Calculated properties

ordered Ga$_{0.6}$Al$_{0.4}$Sb (space group Imm2) by PBE+D3+SOC → hole mass (harmonic mean over directions) 0.069 m_e
MnFe (space group P4/nmm), +1.5% biaxial strain in the (001) plane by PBEsol → strain normal to the (001) plane -1.901 %
ZrSi$_3$C$_2$Ge$_2$ (space group Cm) by PBEsol → mean distance from the Zr site to its first shell of neighbours 2.423 Å
ordered Hf$_{0.25}$Zr$_{0.375}$Ti$_{0.375}$N (space group P2/m) by SevenNet-l3i5 (machine-learned potential) → volume 11.2 Å³/atom
ordered Cd$_{0.5}$Hg$_{0.5}$Te (space group P3m1), -3% axial strain along [11$\bar{2}$0] at fixed cross-section by PBEsol → lowest optical phonon at the zone centre (negative if imaginary) 19.88 cm⁻¹
NiFe (space group Cm), (001) in-plane biaxial strain of +1% by PET-OMat-S (machine-learned potential) → energy relative to the unstrained cell 1.517 meV/atom, mean in-plane stress, positive in tension 2.120 GPa
YSc$_4$InN$_6$ (space group Amm2), (001) in-plane biaxial strain of -1.2% by r2SCAN → longest distance from In to its first shell of neighbours 2.345 Å, strain normal to the (001) plane 1.399 %
Li$_8$Se$_3$O (space group Pm$\bar{3}$m) by MACE-MPA-0 (machine-learned potential) (remark: without LO-TO splitting) → highest zone-center phonon 479 cm-1
molybdenum(IV) telluride, sheet by LAK → calculated band gap 1.11 eV
Be$_5$Pd (space group F$\bar{4}$3m) by BLYP → volume 9.1 Å³/atom
Si$_5$C$_7$ (space group Cm) by LDA (remark: doubtful: it includes the strain energy of another functional's geometry) → formation energy 0.42 eV/atom
IrAg3N (space group Pm-3m) by PBEsol (remark: doubtful) → magnetic moment 0.05 μB/atom
indium(II) sulfide, sheet, -0.75% in-plane uniaxial strain perpendicular to the shortest lattice vector by PBEsol → mean distance to the nearest neighbour 2.509 Å, height between the outermost atoms 5.166 Å, shortest distance from In to its first shell of neighbours 2.509 Å, longest distance from In to its first shell of neighbours 2.769 Å, transverse strain in the plane 0.232 %
Si3Ge2Sn (space group P3m1) by r2SCAN (remark: doubtful: it includes the strain energy of another functional's geometry) → formation energy 0.10 eV/atom
GeSi$_3$C$_3$Sn (space group P3m1), under 6 GPa by rev-vdW-DF2 → volume 13.4 Å³/atom
Co$_2$PtPd (space group Pmmm), (001) in-plane biaxial strain of +0.75% by EAM (force field) → volume 13.1 Å³/atom